Simulation summary

Within r²SCAN+rVV10, the etch step (*CH2)2(*O)SiF + H(g) → (*CH2)2SiF• + *OH (H• breaking the Si-O back bond, from the O side; CH2 in place of two of the site's O neighbours) on α-cristobalite SiO2 cut along the (101) plane and hydroxylated to 4.9 Q³ Si–OH groups per nm² (1.63 nm² surface cell) is found to have a O-H distance at the transition state (a bond that the reaction forms) of 1.14 Å, a scissile Si–O bond length in the transition structure of 1.83 angstrom and a lower limit on the imaginary-mode frequency ν_i at the saddle point of 749 cm⁻¹.